PBEsol on HSE06 geometries gives cobalt substituting for lanthanum in hexagonal La₂O₃ (space group P3̄m1) (charge -2, spin 1, about C1 symmetry, nucleus: La with 7 O at 2.36 to 2.80 Å, 4.02 Å from the atom with the most spin, mean of 2 alike) (remark: hardly checked against measurements for such a metal; the isotropic part lacks core polarization) an isotropic part of the ¹³⁹La hyperfine tensor of 6.98 MHz and an anisotropic ¹³⁹La hyperfine coupling constant b (A∥ = a + 2b) of 1.11 MHz.